Calculated properties

We ran r2SCAN+rVV10 on titanium sulfide (TiS2) (R-3m, No. 166) and found that its distance to the next valence band is 0.00 eV.
We ran r²SCAN on Sc6AlAs2 (P-62m) and found that its nearest neighbours (Sc–Al) is 2.76 Å and its nearest neighbours (Sc–As) is 2.77 Å.